First-principles data

## diffusion of the Ge interstitial or interstitialcy along the Σ5 (210)[001] symmetric tilt grain boundary in diamond-cubic Si, charge 0
PBEsol results
remark: not checked against measurements
segregation energy from the same defect in bulk Si (negative if bound): -1.27 eV